Calculated properties

CaGeTe$_2$ [Pm] by r2SCAN+rVV10 -> first-step mass loss due to Te release 34.7 %